Computed values

AuCsLi2S2 (No. 12) by DFT (PBE) -> mean bond length at the Li site for 2-fold coordination 2.301 angstrom